Compound; Space group; Theory; Electronic DOS in a window of about ±0.4 eV centered on the Fermi energy [states/eV per atom]
AlBZr₃; Pm3̄m; DFT-PBEsol; 0.563
Cu₂Ti; P6/mmm; hybrid DFT (HSE06); 0.502